BiLiS2 (Fd-3m, No. 227); r²SCAN+rVV10; effective static dielectric constant seen by a point charge 87.0